Calculated properties

Crystal & Symmetry & Case & Theory & Remark & Result \\
\hline
amorphous SiO$_2$ slab terminated with OH at an areal density of 4.1 nm⁻² & - & etch step (*O)2SiF2 + HCl(g) + NH3(g) → (*O)SiClF2 + *OH + NH3(g) (HCl breaking the Si-O back bond, with NH3 as the proton's relay; once the site has reacted with 1 HF), at the Si that starts bonded to F at 1.57, F at 1.58, O at 1.60 and O at 1.61 Å, whose 1.61 Å bond breaks, 1.45 nm² cell & HSE06-D3(BJ)//r2SCAN+rVV10 with a CCSD(T) cluster correction & r2SCAN+rVV10 missed its lab check on barriers; a higher saddle may lie on the way; one patch of a glass that a learned potential made; one site of one small amorphous model; the product is barely a minimum; the saddle covers only a later part of the step; the saddle covers only part of the step; the surface is metastable, as it has a lower form & reverse barrier from the adsorbed products 0.05 eV \\
a-InGaZnO (In:Ga:Zn = 1:2:1) & - & O atom (bonded to 1 In, 1 Ga and 1 Zn; 3.27 Å from the defect) at an O vacancy (charge 0; the missing O was bonded to 2 In and 1 Ga; nearest metals Zn at 1.5 Å, Ga at 1.8 Å, In at 2.2 Å, In at 2.4 Å and In at 3.7 Å) & LAK on r2SCAN geometries & such values missed their lab check; a learned potential made the glass & nuclear quadrupole coupling constant C_Q of ¹⁷O 4.92 MHz \\
a-InGaZnO (In:Ga:Zn = 3:2:1) & - & O atom (bonded to 2 In, 1 Ga and 1 Zn; 3.15 Å from the defect) at interstitial H (charge -1; as H on metal; nearest metals In at 1.8 Å, In at 1.9 Å, Zn at 3.0 Å, In at 3.2 Å and Ga at 3.2 Å) & HSE06 on r2SCAN geometries & such values missed their lab check; a learned potential made the glass; usually not the lowest form at this charge; includes a lasting rearrangement of the glass & nuclear quadrupole coupling constant C_Q of ¹⁷O -2.20 MHz \\
wurtzite AlN & - & Pd$_\text{Al}$ defect, charge -3, no free-carrier scattering, 1e20 defects/cm³ & PBEsol (partly with r2SCAN force constants) + T-matrix and Boltzmann transport & the same calculation in r2SCAN missed its lab check on dopants that give free carriers; the defect's scattering is probably a little low; from a small supercell, whose images affect the defect strongly; rough, as an atom is too loosely held to be harmonic & ⟨τ$_{ph}$-def⁻¹⟩ at 2 THz 3.2 ns⁻¹; ⟨τ$_{ph}$-def⁻¹⟩ at 3 THz 97 ns⁻¹; ⟨τ$_{ph}$-def⁻¹⟩ at 4 THz 75 ns⁻¹; ⟨τ$_{ph}$-def⁻¹⟩ at 6 THz 230 ns⁻¹; ⟨τ$_{ph}$-def⁻¹⟩ at 8 THz 200 ns⁻¹; ⟨τ$_{ph}$-def⁻¹⟩ at 12 THz 180 ns⁻¹ \\
Ge substituting for Rh at the Σ5 (310)[001] symmetric tilt grain boundary in CsCl-type RhAl & - & substituting for Rh 2.1 Å from the boundary plane, one solute atom per 0.84 nm² & r²SCAN & not checked against measurements & solute binding energy relative to a substitutional site in bulk RhAl, negative if bound -0.94 eV \\
HfZrO4 & Pc & interstitial N, net spin 1 μB at charge -2 and 0 μB at charge -3 & DD-r2SCAN & one charge is never the lowest (negative U); the same atoms are lower as another defect; such barriers missed their lab check, and real ones can be far lower & height of the crossing point above the initial-state minimum in the configuration coordinate diagram, electron capture at q = -2 0.34 eV; Marcus-theory energy barrier to electron capture, initial charge -2 0.37 eV \\
monoclinic ZrO2 & P21/c & Rh on Zr's site, charge -2, spin 1/2, about C1 symmetry, nucleus: O with 3 Zr at 2.11 to 2.23 Å and 1 Rh at 2.19 Å, 2.19 Å from the atom with the most spin & DD-PBE0 on HSE06 geometries & this charge is never the stable one & isotropic part of the ¹⁷O hyperfine tensor -21.2 MHz; axial component of the ¹⁷O hyperfine tensor, (A∥ − A$_{iso}$)/2 -2.36 MHz; ¹⁷O NQCC -2.43 MHz; Voronoi spin population of the atom 0.015 electrons \\
the aqueous cleavage of the Si-F bond of Si(SiH3)3-F (a cluster model of silicon after a halogen's etch) by water & - & 2 further explicit waters, in pure water, associative path & ωB97M-V/SMD//B3LYP-D4 & this method missed its lab check & ΔE‡_elec(gas) contribution to ΔG‡ (25 °C) 46.0 kJ/mol; implicit solvation contribution to the free energy barrier at 25 °C -17.1 kJ/mol; zero-point energy contribution to the Gibbs free energy of activation at 25 °C 2.3 kJ/mol; thermal contribution to the activation enthalpy (excluding zero-point energy) at 25 °C -6.3 kJ/mol; entropy correction (-TΔS) to the Gibbs activation energy at 25 °C 56.7 kJ/mol \\
wurtzite GaN & P6$_3$mc, #186 & (Cd$_\text{Ga}$–Sc$_\text{Ga}$) defect complex, charge 0, spin 1/2, about Cs symmetry, nucleus: Ga with 4 N at 1.93 to 1.95 Å, 1.95 Å from the atom with the most spin & HSE & the isotropic part lacks core polarization & ⁶⁹Ga principal hyperfine coupling constant (smallest in magnitude) -83.9 MHz; ⁶⁹Ga principal hyperfine coupling constant (second largest in magnitude) -86.7 MHz; ⁶⁹Ga principal hyperfine coupling constant (largest in magnitude) -86.9 MHz \\
Ru(0001) surface step HCOOH(a) → COOH(a) + H(a) (1.9 MeCp/nm² preadsorbed) & - & 1.59 nm² cell & harmonic transition-state theory on r2SCAN+rVV10//rev-vdW-DF2 & the same calculation in rev-vdW-DF2 missed its lab check on clean surfaces' barriers; any barrier to entering the layer is left out & log10(s$_r$) at 300 °C, with s$_r$ the reactive sticking coefficient without blocking by the layer 0.0 \\
I in place of one Si atom in the top plane of the Si/Ti-terminated TiSi(210) surface & - & axes b < c < a, I relaxes off the site & rev-vdW-DF2 & - & height of the iodine atom over the uppermost atoms of the pristine surface 1.35 Å; I off-centering distance 1.56 Å; r(I–nearest Ti) 2.79 Å; Bader charge of the iodine atom -0.60 e; maximal displacement magnitude among host atoms 0.14 Å \\
bare GaSb(110) & - & etch step *GaF + HF(g) → *GaF-F + H (on 1 Sb), where F is shared with Ga (HF splitting its H-F bond; once the site has reacted with 1 HF), 1.58 nm² cell & r2SCAN+rVV10 & - & product Ga-F bond length (new bond) 2.01 Å \\
first intermediate of Sn–O bond scission in SnF$_3$-OSn(OH)$_3$ (SnO$_2$ cluster model) by aqueous HF$_2$⁻ & - & 3 further explicit waters, etchant at 1 mol/L, a path on which the metal first binds the new group; at this point: with the bond whole and a new group other than water on the metal & ωB97M-V/SMD//B3LYP-D4 & - & Wiberg index of the scissile Sn–O bond to the leaving group 0.40; IAO partial charge of the central Sn 2.10 e; leaving O atom charge (IAO) -0.85 e \\
wet-etch reaction in which liquid water breaks the Si-Si bond of silicon modeled as a Si(SiH$_3$)(OH)$_2$-SiH$_3$ cluster & - & 6 further explicit waters, in pure water, associative path & LC-ωPBE-D3(BJ)/SMD//B3LYP-D4 & this method missed its lab check; the change with temperature is unreliable & log10 of the per-bond transition state theory rate in s⁻¹ at 80 °C in pure H2O -2.4; log10 of the per-bond transition state theory rate in s⁻¹ at 160 °C in pure H2O -1.4 \\
gaseous BMe(dmae) & - & name: (2-dimethylaminoethoxo)(methyl)boron & ωB97M-V//ωB97X-D3(BJ) & not checked against measurements; the ion is at best metastable & adiabatic electron affinity (rearranged anion) -0.15 eV \\
4H-SiC & - & (F$_\text{C}$–Ti$_\text{Si}$) defect complex, 4H polytype, charge 0, spin 1/2, on the hexagonal site of Si and the quasi-cubic site of C, about Cs symmetry, nucleus: C with 4 Si at 1.89 to 1.93 Å, 3.48 Å from the atom with the most spin, mean of 2 alike & DD-PBE0 on HSE06 geometries & - & ¹³C isotropic hyperfine parameter a$_{iso}$ 27.2 MHz; axial component b of the carbon-13 hyperfine tensor (A∥ = a + 2b) 2.86 MHz; Voronoi spin population of the atom 0.035 electrons \\
AlP (space group F-43m) doped with 3.8×10²⁰ cm⁻³ C occupying 1.56% of the P sublattice & - & periodic array of neutral dopants, at the undoped r2SCAN lattice, no spin-orbit coupling & LAK on r2SCAN geometries & the same calculation in HSE06 missed its lab check & hole optical effective mass 0.675 m₀; ħω_p 0.881 eV \\
gaseous SnMe2(OMe)2 & - & name: dimethoxodimethyltin & binary-encounter-Bethe (BEB) theory on Hartree-Fock orbitals with an ωB97M-V threshold & this method missed its lab check & maximum of the total ionization cross section σ$_{ion}$(E) for electron collisions 17.8 Å² \\
MFM capacitor at V = 0 (film: Pca21 ZrO$_2$ (001), both electrodes: Cu (111)) & - & 8 cation planes thick, fcc Cu strained to fit the film, abrupt single-domain model, polarization counted from cubic fluorite & PBEsol on r2SCAN+rVV10 geometries & not checked against measurements & E$_⊥$ in the film (normal to the film plane, negative if opposing P) 3.8 MV/cm \\
a-InGaZnO$_4$ & - & Zn atom (bonded to 5 O; 2.42 Å from the defect) at an O vacancy (charge +2; the missing O was bonded to 1 In, 1 Ga and 2 Zn; nearest metals Zn at 2.2 Å, Zn at 2.4 Å, Ga at 2.5 Å, In at 2.6 Å and Ga at 3.5 Å) & r²SCAN & not checked against measurements; a learned potential made the glass; without the cell's charged background, about 0.2 eV higher per unit of positive charge; with the core hole its sign may differ & Zn 1s binding energy shift without final-state effects, relative to the Zn average in the defect-free film 0.34 eV; initial-state Zn 1s core-level binding energy shift relative to the same atom in the defect-free structure 0.26 eV \\
Hf on Si's site near the interface of Hf0.5Zr0.5O2/SiO2 on Si(001) & - & 1.5 Å into the amorphous SiO2 from interface 2, the first interface of SiO2 with Hf0.5Zr0.5O2, at a site bonded to 4 O, Fermi level at the VBM of Si, against hcp Hf and Si & HISS & one site in one model; a hybrid's energy for a metal is a doubtful reference; not checked against measurements & defect formation energy in charge state 0 -0.93 eV \\
amorphous HfO$_2$ surface with OH at an areal density of 6.7 nm⁻² & - & surface O atom (bonded to H and Hf, and to Ti of the adsorbate; accepting an H bond from O; 1.7 Å below the adsorbate-free surface's top heavy atom) beside the adsorbed product of the step O-H* + Ti(OiPr)4 → O-Ti(OiPr)3* + iPrOH, coverage 0.84 per nm² & HSE06 ΔSCF on r2SCAN+rVV10 geometries & its lab check passed, but had no case like this; one small patch, and a learned potential made the glass; the product may have lower forms & binding energy E$_b$ of the oxygen 1s level with respect to the vacuum level of the surface without adsorbates (calibrated to one measured line) 536.32 eV; O 1s core-level shift with respect to the substrate line 1.97 eV \\
protolytic elimination of HF from HfF$_4$ + PH$_3$ to form Hf(PH$_2$)F$_3$ in the gas phase & - & - & ωB97X-D3(BJ) & - & r(Hf–P) for the bond formed in the first product 2.57 Å; Hf-P Mayer BO (bond formed, product 1) 1.04; Hf Hirshfeld charge (first product) 0.90 e; length of the newly formed H–F bond in the second product 0.93 Å; MBO(H–F) for the new bond in the second product 0.97 \\
reaction 7 Al(CH3CH(CH2)CH3)3(g) + ZrF4(g) → ZrAl3(s) + 4 Al(CH3CH(CH2)CH3)2F(g) + 13/2 CH3CH(CH3)CH3(g) + 13/2 CH3C(CH2)CH3(g) & - & - & rev-vdW-DF2 & this method missed its lab check, putting depositions too far uphill & reaction energy (electronic) -1.32 eV; free energy of reaction, ΔG$_r$, at 200 °C and a partial pressure of 1 bar for each gas -8.26 eV; free energy of reaction, ΔG$_r$, at 300 °C and a partial pressure of 1 bar for each gas -9.64 eV; free energy of reaction, ΔG$_r$, at 400 °C and a partial pressure of 1 bar for each gas -10.99 eV \\